Computed values

Formula & Symmetry & System & Theory & Remark & Result & measured \\
\hline
triclinic Mo2RuTe4 & P-1 & - & HSE06 hybrid DFT & - & V/N 25.4 Å3/atom & - \\
monoclinic C6H4BrNO & P21 & - & HSE06+D3(BJ) & - & calculated minimum direct band gap 2.218 eV & - \\
tetragonal SrPt2SnGe & P4/nmm & - & HSE06 hybrid DFT & - & mean density of states in a window of roughly ±0.2 eV centred on E_F 0.370 states/eV per atom & - \\
monoclinic ordered KTa0.5Nb0.5O3 & Cm & +2% [001] uniaxial strain, lateral dimensions fixed & r2SCAN meta-GGA & - & minimum optical phonon frequency ω_min at the Γ point (imaginary modes negative) 67.86 cm-1; mean electronic dielectric constant ε_∞ 4.751; orientationally averaged refractive index in the long-wavelength limit 2.180 & KTa0.5Nb0.5O3 (alloy): refractive index 2.275 (film, at 488 nm) \\
trigonal ordered Ta0.5Nb0.5WCo4 & P3m1 & -4.5% [1-100] uniaxial strain, lateral dimensions fixed & r2SCAN meta-GGA & - & mean density of states in a window of roughly ±0.4 eV centred on E_F 1.313 states/eV per atom; strain energy 42.41 meV/atom; longitudinal stress in uniaxial tension (+) or compression (−) -26.28 GPa & - \\
monoclinic In2Al4N3P3 & Cm & - & r2SCAN meta-GGA & - & V/N 16.5 Å3/atom & - \\
rhombohedral Sn2Ge5Se7 & R-3m & - & PET-OMAD-S (machine-learned potential) & without LO-TO splitting & highest phonon wavenumber at q = 0 (without LO–TO splitting) 178 cm-1 & - \\
orthorhombic YFeO3 & Imma & - & BEEF-vdW & doubtful: it includes the strain energy of another functional's geometry & formation enthalpy -2.39 eV atom⁻¹ & - \\
tetragonal EuSe2 & I4/mmm & - & MACE-MPA-0 (machine-learned potential) & - & minimum optical phonon frequency ω_min at the Γ point (imaginary modes negative) 41.68 cm-1 & - \\
triclinic C4H5N3O5 & P-1 & - & DFT-LDA & - & calculated VBM–CBM gap 2.54 eV & - \\
rhombohedral Ca3Ni8In & R3m & pressure: 5 GPa & r2SCAN meta-GGA & - & mean density of states in a window of roughly ±0.4 eV centred on E_F 0.760 states/eV per atom & - \\
trigonal VSn2PtS8 & P-3m1 & collinear AFM, moments changing sign from one (0001) plane to the next & r²SCAN+rVV10 & - & maximum site-projected spin moment 1.365 μB; ΔE with respect to the FM-initialized state -1.33 meV per V atom & - \\